one adsorbed Ge atom on an Al(110) substrate; transition-state theory on PBEsol with r2SCAN+rVV10's prefactor (remark: the same calculation in r2SCAN+rVV10 missed its lab check on barriers; the prefactor is assumed, and may be tenfold off); per-path rate constant for adatom exchange with a surface atom at 25 °C 0.023 s⁻¹; per-path rate constant for adatom exchange with a surface atom at 100 °C 15 s⁻¹; per-path rate constant for adatom exchange with a surface atom at 250 °C 24000 s⁻¹; per-path rate constant for adatom exchange with a surface atom at 400 °C 1.4e+06 s⁻¹
single Co adatom on one pseudomorphic layer of Pd grown on Cu(100); transition-state theory on PBEsol (remark: not checked against measurements; the adatom is partly embedded, or the surface buckles under it; probably depends on the cell's size; the added element's arrangement is assumed; the prefactor is assumed, and may be tenfold off); per-path rate constant for adatom exchange with a surface atom at 25 °C 0.0050 s⁻¹; per-path rate constant for adatom exchange with a surface atom at 100 °C 6.8 s⁻¹; per-path rate constant for adatom exchange with a surface atom at 250 °C 27000 s⁻¹; per-path rate constant for adatom exchange with a surface atom at 400 °C 2.9e+06 s⁻¹
a single Ti adatom on Au(111) under 1.5% of biaxial compression; transition-state theory on RPBE with r2SCAN+rVV10's prefactor (remark: not checked against measurements; the adatom is metastable, as it's lower once it enters or rearranges the surface; the prefactor is assumed, and may be tenfold off); per-path rate constant for adatom exchange with a surface atom at 25 °C 1.8e+10 s⁻¹; per-path rate constant for adatom exchange with a surface atom at 100 °C 4.9e+10 s⁻¹